{"compound": "TiTaSiGe", "space_group": "Pmm2", "method": "r²SCAN", "longest Si–X distance (X = first-shell neighbor) [Å]": 2.714}
{"compound": "monoclinic Ge3SiO8", "space_group": "P2", "system": "under uniaxial strain of +4.5% in the [100] direction", "method": "GGA-PBE", "longest Si–X distance (X = first-shell neighbor) [Å]": 1.874, "mean ε_trans [%]": -1.043}
{"compound": "orthorhombic K2BaSi4", "space_group": "Ima2", "method": "GGA-PBE", "longest Si–X distance (X = first-shell neighbor) [Å]": 2.467}
{"compound": "orthorhombic SiGe", "space_group": "Amm2", "method": "GGA-PBE", "longest Si–X distance (X = first-shell neighbor) [Å]": 2.442}
{"compound": "monoclinic Ta7WC6Si2", "space_group": "Cm", "system": "under uniaxial strain of +0.8% in the [001] direction", "method": "GGA-PBE", "longest Si–X distance (X = first-shell neighbor) [Å]": 2.608, "mean ε_trans [%]": -0.260}
{"compound": "orthorhombic HfTi3Si8", "space_group": "C222", "method": "DFT-LDA", "longest Si–X distance (X = first-shell neighbor) [Å]": 3.258}
{"compound": "monoclinic CoNi4Si10", "space_group": "C2/m", "system": "under uniaxial strain of +3% in the [010] direction", "method": "GGA-PBE", "longest Si–X distance (X = first-shell neighbor) [Å]": 2.738, "mean ε_trans [%]": -0.918}
{"compound": "thortveitite (Sc2Si2O7)", "space_group": "C2/m", "system": "+2% biaxial strain in the (001) plane", "method": "GGA-PBE", "longest Si–X distance (X = first-shell neighbor) [Å]": 1.650, "relative change in the (001) interplanar spacing [%]": -1.951}
{"compound": "CoNi3Si8", "space_group": "Cmmm", "system": "+2% uniaxial strain along [001]", "method": "GGA-PBE", "longest Si–X distance (X = first-shell neighbor) [Å]": 2.712, "mean ε_trans [%]": -0.579}
{"compound": "MnP-type NiSi", "system": "at p = 4 GPa", "method": "r²SCAN", "longest Si–X distance (X = first-shell neighbor) [Å]": 2.627, "relative change in volume ΔV/V0 [%]": -2.127}
{"compound": "orthorhombic ZrNiSi2", "space_group": "Pmn21", "system": "-0.8% biaxial strain parallel to (001)", "method": "GGA-PBE", "longest Si–X distance (X = first-shell neighbor) [Å]": 2.956, "relative change in the (001) interplanar spacing [%]": 0.729}
{"compound": "Ni4SiGe3", "space_group": "Pm", "system": "+1.6% biaxial strain in the (010) plane", "method": "GGA-PBE", "longest Si–X distance (X = first-shell neighbor) [Å]": 2.470, "relative change in the (010) interplanar spacing [%]": -2.196}
{"compound": "orthorhombic SnGe3Si2N8", "space_group": "Imm2", "system": "-2% biaxial strain parallel to (001)", "method": "GGA-PBEsol", "longest Si–X distance (X = first-shell neighbor) [Å]": 1.963, "relative change in the (001) interplanar spacing [%]": 1.969}
{"compound": "monoclinic Pt3NiGe2Si2", "space_group": "Pm", "system": "under uniaxial strain of +2.4% in the [001] direction", "method": "GGA-PBEsol", "longest Si–X distance (X = first-shell neighbor) [Å]": 2.830, "mean ε_trans [%]": -0.781}
{"compound": "orthorhombic PbSiCSn", "space_group": "Pmm2", "method": "rev-vdW-DF2", "longest Si–X distance (X = first-shell neighbor) [Å]": 1.835}
{"compound": "monoclinic GeSiO4", "space_group": "C2", "system": "+1.6% biaxial strain parallel to (001)", "method": "DFT-LDA", "longest Si–X distance (X = first-shell neighbor) [Å]": 1.627, "relative change in the (001) interplanar spacing [%]": -0.190}